Simulation summary

1. P63/mmc WB2(0001) on P63/mmc InGaO3(0001): r2SCAN+rVV10 (remark: this method failed a lab check: work of separation) work of separation 2.95 J/m²
2. F-43m CdS(110) grown on I41/amd ThCl4(101): r2SCAN+rVV10 work of separation 0.38 J/m², shortest distance across 2.70 Å, interface dipole -0.46 eV
3. HfRu/CdTe(110) Schottky junction: r2SCAN with HSE06 band edges (remark: this method failed its lab check) electron barrier 0.09 eV, hole barrier 1.16 eV
4. HfB2/ZnTe(110) Schottky junction: r2SCAN interface energy 1.97 J/m²
5. Pm-3m NdZn(111) on R-3m Ca2Pt3O8(0001): r2SCAN+rVV10 shortest distance across 1.92 Å, interface dipole 0.44 eV
6. monolayer PdSe2/Sn(101): r2SCAN+rVV10 with HSE06 band edges (remark: this method failed a lab check: a barrier's change between two contacts, against spectra) electron barrier 0.66 eV, hole barrier 1.585 eV
7. P21/c La2SiO5(10-1) on top of P41212 TeO2(100): r2SCAN+rVV10 with HSE06 band edges valence offset (film less substrate) -0.34 eV, conduction offset (film less substrate) 1.78 eV
8. Fm-3m ThSe(100) grown on P63/mmc Ru(10-10): r2SCAN+rVV10 work of separation 3.52 J/m², shortest distance across 2.57 Å, contact potential -2.11 eV
9. Ta5Si3/Si(111) Schottky junction, with segregated Ir: r2SCAN interface energy 0.95 J/m²
10. Pm-3m Ni3Ge(110) on P4/nmm PbBrF(001): r2SCAN+rVV10 (remark: this method failed a lab check: work of separation) work of separation 1.23 J/m²
11. Fd-3m ScNi2(100) grown on 4H SiC(10-10): r2SCAN+rVV10 (remark: this method failed a lab check: work of separation) work of separation 3.89 J/m²
12. Im-3m Nb(110) grown on Fddd Sc2S3(001): r2SCAN+rVV10 (remark: this method failed a lab check: work of separation) work of separation 2.01 J/m²
13. Pt3Sn(111) on Hf-ended SrHfO3(010) (orthorhombic perovskite structure): r2SCAN+rVV10 spacing 2.27 Å
14. R-3m HgIn(10-14) grown on P63cm YInO3(11-20): r2SCAN+rVV10 shortest distance across 2.17 Å, interface dipole 0.66 eV
15. Fm-3m BaO(100) on top of F-43m InSb(110): r2SCAN+rVV10 with HSE06 band edges valence offset (film less substrate) -1.83 eV, conduction offset (film less substrate) 1.31 eV
16. P42/mnm CrO2(110) on I-42d CuGaSe2(101): r2SCAN+rVV10 with HSE06 band edges (remark: this method failed a lab check: a barrier's change between two metals on one substrate) electron barrier 0.94 eV, hole barrier 0.43 eV
17. NiSi(001)/Si(001) interface with In substituted for Si, 1.12×10¹⁴ atoms/cm²: HSE06 (remark: the contact is strongly strained; an idealized interface; the same calculation in r2SCAN failed its lab check) segregation energy (from the interior of Si) -1.75 eV, segregation energy (from the interior of NiSi) -1.06 eV, partition energy (inside NiSi less inside Si) -0.69 eV
18. interface of AlAs0.1875Sb0.8125 with Al0.875Ga0.125Sb, coherently strained to (001)-oriented AlAs0.1875Sb0.8125: HSE06 + SOC electron barrier from the first layer into the second 0.048 eV, hole barrier from the first layer into the second -0.206 eV, calculated first layer's gap 1.492 eV, calculated second layer's gap 1.334 eV
19. Fd-3m HfMo2(100) on Fm-3m MnS(100): r2SCAN+rVV10 with HSE06 band edges (remark: this method failed a lab check: a barrier's change between two metals on one substrate) electron barrier 1.49 eV, hole barrier 1.33 eV
20. RhGe/ZnTe(001) Schottky junction: r2SCAN interface energy 1.21 J/m²
21. R-3m Ba3As2O8(01-12) on Pnma MoO3(100): r2SCAN+rVV10 work of separation 0.31 J/m², shortest distance across 2.61 Å, interface dipole -0.95 eV
22. Sr(111) on C-ended WC(0001): r2SCAN+rVV10 work of separation 3.34 J/m², work of adhesion (at most twice the metal's surface energy) 0.86 J/m², contact angle 0 degrees, spacing 1.78 Å
23. InSe on WTeSe: r2SCAN+rVV10 binding energy 14.46 meV/Å², spacing 3.478 Å, interface dipole 0.039 eV
24. Immm CsO(010) on top of I4/m CsAgO(110): r2SCAN+rVV10 with HSE06 band edges valence offset (film less substrate) 1.20 eV, conduction offset (film less substrate) 1.69 eV
25. Fm-3m ZrO2(110) on top of Fm-3m RbCl(100): r2SCAN+rVV10 with HSE06 band edges valence offset (film less substrate) 0.80 eV, conduction offset (film less substrate) -0.50 eV
26. F-43m GaSb(110) on top of Fddd Ag2SeO4(011): r2SCAN+rVV10 with HSE06 band edges valence offset (film less substrate) 1.94 eV, conduction offset (film less substrate) 0.52 eV
27. F-43m SiGe(110) grown on Fd-3m ZnAl2S4(110): r2SCAN+rVV10 work of separation 0.86 J/m², shortest distance across 2.15 Å, interface dipole -0.60 eV
28. crystalline AgTa on amorphous ZrO2 with 7 O/nm² between them: r2SCAN with HSE06 band edges (remark: a learned potential made the glass; doubtful) hole barrier 3.729 eV
29. SnS2/WTeS bilayer: r2SCAN+rVV10 with HSE06 band edges electron barrier from the lower sheet into the upper -0.502 eV
30. TiGa3 on AlN(000-1): r2SCAN interface energy 1.80 J/m²
31. P63/mcm Zr5Al3C(10-10) grown on Pm-3m Ca3SnO(110): r2SCAN+rVV10 (remark: this method failed a lab check: work of separation) work of separation 1.36 J/m²
32. Fm-3m TaC(100) grown on P-3m1 MgCl2(0001): r2SCAN+rVV10 shortest distance across 3.28 Å, interface dipole 0.65 eV